First-principles data

Q: What does hybrid DFT (HSE06) give for intermetallic Zr₂Ir (I4/mcm) (+1.5% shear deformation between [100] and [001])?
A: The calculated Eg is 0.0 eV.
In experiments on unstrained Zr2Ir (I4/mcm), the band gap is 0 eV (a metal, no gap).